## rhombohedral TiW6 [R-3m], neutral tungsten-on-titanium antisite defect, 28-atom cell, Ti-rich
DFT-PBEsol results
remark: doubtful
formation energy E_f: 0.55 eV

## cubic BaMg3 [Fm-3m]
DFT-r2SCAN results
mean atomic volume: 30.5 Å³/atom